When a boron-for-silicon substitution (site 3 of 5) in C₈Si₅Ta₃ (Pm, #6) (1-in-10 replacement) is calculated with hybrid DFT (HSE06) (remark: doubtful: the cell isn't fully relaxed), the DOS within ~0.4 eV of EF is 0.252 states/eV per atom.

When ZrPtS3Te (P3m1) is calculated with rVV10, the DOS within ~0.4 eV of EF is 0.272 states/eV per atom.

We ran N12 on CaNi2Zn3 (P6/mmm) (remark: doubtful) and found that its DOS within ~0.4 eV of EF is 0.461 states/eV per atom.

We ran DFT-PBEsol on a neutral F vacancy in Ca5NbN4F2 (Amm2) (36-atom cell) and found that its DOS within ~0.4 eV of EF is 0.144 states/eV per atom.

When a neutral missing fluorine atom in BiCs₂F₆ (P-3m1, #164) (27-atom supercell) is calculated with DFT (r2SCAN) (remark: doubtful: the average over energy may be far from the value at the Fermi level itself, and can even change the other way), the DOS within ~0.4 eV of EF is 0.172 states/eV per atom.

When a titanium-for-niobium substitution (site 1 of 4) in CN₃Nb₂W₂ (P3m1, #156) (x_Ti = 8.33%) is calculated with r2SCAN+SOC, the DOS within ~0.4 eV of EF is 0.231 states/eV per atom.

We ran rev-vdW-DF2 on C₇Ta₄V₃ (R-3m, #166) and found that its DOS within ~0.4 eV of EF is 0.453 states/eV per atom.

When Ge substituting for Al in ScCu4Al (F-43m) (1 in 4) is calculated with DFT (LDA), the DOS within ~0.4 eV of EF is 0.281 states/eV per atom.